Simulation summary

With PET-OMat-S (machine-learned potential), we obtain for MnSnSb₂O₈ in C2/m, No. 12 a shear modulus (Hill average) of 25.13 GPa, a Young's modulus (Hill average) of 64.23 GPa and a highest zone-centre vibration of the computed cell of 774.5 cm⁻¹.
With r²SCAN, we obtain for the (010) surface of Pb3GeSn2 in Imm2 (20.9 Å film) (remark: doubtful: it includes the strain energy of another functional's geometry) a surface energy of 0.54 J/m2.
Calculations on the neutral Sᵢ defect in Al₂SeS in P-6m2, No. 187 (72-atom cell) with PBE+D3(BJ) yield a largest shift of a host atom of 0.745 Å.
Calculations on the neutral Zr_Al defect in Zr₄Al₃ in Cmmm, No. 65 (28-atom cell) with LDA yield a density of states within about 0.4 eV of the Fermi level of 0.763 states/eV per atom.
With PBEsol, we obtain for the (11-20) surface plane of RhCu in P-6m2, No. 187 (4.0 Å film) (remark: doubtful: it includes the strain energy of another functional's geometry) a surface energy of 2.23 J/m2.
With WC, we obtain for Ni₆AlSi in P4/mmm, No. 123 a net moment of 0.09 μB/atom.
With PBEsol, we obtain for CO2 in P3121 a lattice constant a of 4.028 Å and a lattice constant c of 4.593 Å.
With PBE, we obtain for a neutral Sn-on-Te antisite in rock-salt SnTe in Fm-3m (32-atom cell, Te-rich) (remark: doubtful: it includes the strain energy of another functional's geometry) a defect formation energy of 1.78 eV.
Calculations on CsRbClBr in P4mm, No. 99 with PBEsol yield a lattice constant a of 4.065 Å, a lattice constant c of 8.164 Å, a density of 4.108 g/cm³, a mean distance to the nearest neighbour of 3.482 Å and a mean distance from Br to its 14 nearest neighbours of 3.784 Å.
Calculations on the (001) surface plane of SiGe in Pmma, No. 51 (22.4 Å film, hydrogen-capped) with PBEsol yield an ionization energy of 4.52 eV.
Calculations on a sheet of CdCl2 in R-3m (3 layers) with PET-OMAD-S+D3(BJ) (machine-learned potential) yield a cleavage energy of 0.29 J/m2.
Calculations on Bi4SeS5 in P21/m with PBEsol yield a mean distance from Se to its 3 nearest neighbours of 2.844 Å and a mean distance from S to its 3 nearest neighbours of 2.794 Å.